First-principles data

1. ZrAg₄ intermetallic (Immm), (001) face, 7.3 Å film: HISS calculated electronic band gap 0.00 eV
2. niobium vanadium nitride (Nb₃V₂N₅) (P-6m2), As at the N position (next to 3 Nb and 3 V), 1 in 20: DFT-PBEsol substitution energy E_sub 4.75 eV
3. O4 Sc4 Se4 Ti1 (100) surface (C2/m), 19.7 Å film: vdW-DF-C09 calculated electronic band gap 0.00 eV
4. Pt₂Ag₃ intermetallic (P2/m), neutral Ag vacancy (site 2 of 3), 30-atom cell: hybrid DFT (HSE06) density of states within about 0.4 eV of the Fermi energy 0.346 states/eV per atom
5. scandium silver telluride (Sc₆AgTe₂) (P-62m): r2SCAN+rVV10 density of states within about 0.2 eV of the Fermi energy 0.966 states/eV per atom
6. Bi4 Sb1 Sc1 Te9 (Cm), sheet, 1 layer: rVV10 (remark: doubtful) VBM depth below vacuum 5.54 eV
7. Y₃RhNi intermetallic (P2₁/m), (010) face, 7.9 Å film: vdW-DF3-opt2 electron work function 3.26 eV
8. copper bismuth sulfide (Cu₃BiS₄) (P-43m): DFT (r2SCAN) unit-cell parameter a 5.449 angstrom, density 5.419 g/cm^3, average distance from each atom to its closest neighbor 2.330 angstrom, mean separation ⟨d⟩ between bismuth and its 4 closest neighbors 2.594 angstrom